When the reaction Hf(NH2)CpCl* → Hf(NH2)(Cp)* + Cl* on Hf/N-terminated HfN(100) is calculated with RPBE//rev-vdW-DF2 (remark: this method puts whole depositions too far uphill), the reaction energy for separately adsorbed reactants and products is -0.06 eV. We ran HSE06-D3(BJ)//r2SCAN+rVV10 on the reaction ZnEt* → Zn* + Et* (further dissociation; following ZnEt2 → ZnEt* + Et*; the grafted Zn is bonded to one O of the surface) on bare wurtzite ZnO(10-10) (1.34 nm² cell) (remark: not checked against measurements) and found that its E_rxn is 2.24 eV and its energy of reaction to the product, lowest-energy site found is 1.33 eV. When an O atom (bonded to 2 Ga and 1 Zn; to 3 Ga without the defect; 3.12 Å from the defect) at an O vacancy (charge +2; the missing O was bonded to 2 Ga and 1 Zn; nearest metals Zn at 2.2 Å, Ga at 2.4 Å, Ga at 2.9 Å, Zn at 3.3 Å and Ga at 3.3 Å) in a-Ga-Zn-O (cation ratio Ga:Zn = 5:1) is calculated with HSE06 on r2SCAN geometries (remark: such values missed their lab check; a learned potential made the glass; includes a lasting rearrangement of the glass), the ¹⁷O quadrupolar coupling constant C_Q is 6.12 MHz. When Ti on Hf's site next to interstitial N in monoclinic HfO2 [P21/c] (charge +2, C1 symmetry) is calculated with RPBE at r2SCAN's lattice, the interatomic distance d_N–O from the defect N, averaged over 2 adjacent O atoms is 1.375 angstrom. When one impact of a neutral 50 eV Ar atom on β-Si3N4(0001) slab functionalized with 6.0 NH2 and 6.0 NH per square nanometre, onto which 2.7 HCl per square nanometre were added (incident along the normal, on a line that passes 1.67 Å from Cl 1.9 Å above the top and 1.51 Å from H 0.5 Å above the top, slab at 0 K, depths below the host's highest atom, negative above it) is calculated with r2SCAN molecular dynamics (remark: one trajectory, not a mean), the increase in potential energy at t = 0.8 fs is -0.01 eV, the increase in potential energy at t = 5 fs is 0.08 eV, the increase in potential energy at t = 9.2 fs is 0.67 eV, the increase in potential energy at t = 13.4 fs is 2.83 eV, the increase in potential energy at t = 17.7 fs is 5.81 eV and the increase in potential energy at t = 22.2 fs is 4.68 eV. We ran RPBE on rescaled rev-vdW-DF2 geometries on Pt substituting for one Ni atom at a depth of 1.6 Å in Ni/Si-terminated NiSi(010) (axis convention b < a < c) (remark: the same calculation in rev-vdW-DF2 missed its lab check on pure metals) and found that its energy to replace one nickel atom with platinum, using solid platinum and ferromagnetic solid nickel as reservoirs is -0.29 eV and its seg. energy (ref. like site at depth 5.0 Å, negative favors this site) is -0.03 eV. We ran DFT (r2SCAN) on O on N's site next to O on N's site in h-BN [P63/mmc] (at the measured lattice, charge 0) and found that its Bader charge on a single B atom at 3.5 Å from the defect centre is 2.23 e, its Bader charge on a single B atom at 3.7 Å from the defect centre is 2.22 e, its Bader charge on a single N atom at 3.7 Å from the defect centre is -2.21 e and its Bader charge on a single B atom at 4.2 Å from the defect centre is 2.22 e. When interstitial H (charge -1; 0.5 Å into the amorphous SiO2 from the interface; nearest its centre are H at 0.0 Å, Si at 1.5 Å and Hf at 2.1 Å) in a stack of monoclinic HfO2(001) slab supported on non-crystalline SiO2 is calculated with PBEsol on HSE06 geometries (remark: atoms' shifts narrowly missed their lab check; one small model of the interface), the initial-state ΔBE(O 1s) due to the defect (single atom, higher ΔBE of 2 site types 2.6 Å from defect center) is -0.22 eV, the initial-state Si 2p XPS shift produced by the defect at a single atomic site 2.7 Å from its center is -0.71 eV, the initial-state O 1s XPS shift produced by the defect at a single atomic site 2.7 Å from its center is -0.24 eV, the initial-state O 1s XPS shift produced by the defect at a single atomic site 2.8 Å from its center is -0.38 eV, the initial-state Si 2p XPS shift produced by the defect at a single atomic site 2.9 Å from its center is -0.27 eV and the initial-state O 1s XPS shift produced by the defect at a single atomic site 2.9 Å from its center is -0.71 eV. We ran TASK on r2SCAN geometries on heavily Se-doped Si3Ge (P-4m2) with 6.25% substitution on the Ge sublattice (7.5×10²⁰ cm⁻³) (chemically ordered alloy, periodic neutral impurities, r2SCAN lattice of the undoped host, spin-orbit coupling neglected) (remark: not checked against measurements; its carriers are neither clearly free nor bound; the conduction band edge is ill-defined) and found that its change in energy on doping of the lowest level arising from the conduction band edge splitting is -0.407 eV, its spectral weight of the lowest sublevel of the split CBM is 73 %, its dopant-induced shift of the second-lowest CBM sublevel is 0.280 eV and its spectral weight of the second-lowest level of the split conduction band edge is 19 %. We ran LDA on rescaled PBEsol geometries on the (401) surface of Co [Fm-3m] (unreconstructed, vicinal to (100)) (remark: not checked against measurements) and found that its E_surf is 3.41 J m-2. In the lab, Co (Fm-3m) shows a mean surface energy of 2.282 J/m² (high temperature, near melting point). When a single silicon vacancy near the boundary between SiO2 and (001) Si0.5Ge0.5 epitaxially strained to Si (2.2 Å deep in Si0.5Ge0.5 from interface 1, site coordinated by 2 Ge and 2 Si) is calculated with HISS (remark: one site in one model; shallow levels aren't counted), the stable charge state at the VBM of Si0.5Ge0.5 is 0.00 e and the most stable defect charge when the Fermi energy is at the bottom of the Si0.5Ge0.5 conduction band is -2 e. When the ligand transfer F* + PCl3 → Cl* + PFCl2, which hands Cl to a top Si atom (originally bonded to 3 O and 1 F) on alpha-cristobalite SiO2 (101) surface bearing 4.9 F per square nanometre (in-plane supercell area: 1.63 nm2) is calculated with transition-state theory on ωB97M-V//r2SCAN+rVV10 (remark: r2SCAN+rVV10 missed its lab check on barriers), the log10 of the pseudo-first-order rate constant in s⁻¹ per free site, from the gas at 1 Torr and 150 °C is -21.8, the log10 of the pseudo-first-order rate constant in s⁻¹ per free site, from the gas at 1 Torr and 250 °C is -17.4, the log10 of the pseudo-first-order rate constant in s⁻¹ per free site, from the gas at 1 Torr and 350 °C is -14.4, the log10 of the rate constant (s⁻¹) from the adsorbed state at 150 °C is -14.5, the log10 of the rate constant (s⁻¹) from the adsorbed state at 250 °C is -9.4 and the log10 of the rate constant (s⁻¹) from the adsorbed state at 350 °C is -6.0. When the band of the Al-O stretch of OH bonded to two Al (mixed with the bend of OH bonded to two Al; 2 modes per cell) at the reacting site before the step O-H* + O-Hf(OH)3* → (O)2Hf(OH)2* + H2O (earlier: HfCl4 binds at O-H and loses Cl as HCl, then H2O replaces the grafted group's Cl with OH, releasing HCl (three times)) on surface-hydroxylated α-Al2O3(0001) with bridge-bonded OH at an areal density of 15.3 nm⁻² (slab model with a cell area of 1.4 nm²) is calculated with DFT (PBEsol) (remark: such values missed their lab check in r2SCAN+rVV10; less sure, as it couples to atoms that were held), the intensity-weighted centroid of the harmonic frequencies is 703 cm-1. When O-site vacancy in amorphous quaternary In–Ga–Sn–O, In:Ga:Sn = 4:1:1 (EF at the CBM, referenced to ½O2) is calculated with HSE06 (relaxed in HSE06) (remark: a learned potential made the glass; not checked against measurements), the standard deviation of the defect formation energy across sites (q = +2) is 0.75 eV. When the gas-phase dissociation BCl2(OtBu) → BCl(OtBu) + Cl is calculated with CCSD(T)//ωB97X-D3(BJ) (remark: not checked against measurements), the BDE(0 K) is 5.04 eV. When a Mo atom (bonded to O and 4 Cl) of intact adsorbed MoOCl4 on bare Ge(100) in the p(2×2) buckled-dimer reconstruction (θ = 0.78 nm⁻²) is calculated with PBEsol ΔSCF on r2SCAN+rVV10 geometries (remark: not checked against measurements; at best metastable, as a reacted form is lower; less sure, as electrons probably drifted into a level that the hole pulls down; less sure for a transition metal in a compound), the EB(Mo 3d5/2) − EB(Mo 3d5/2 of gaseous MoOCl4, site bonded to O and 4 Cl) is -4.80 eV.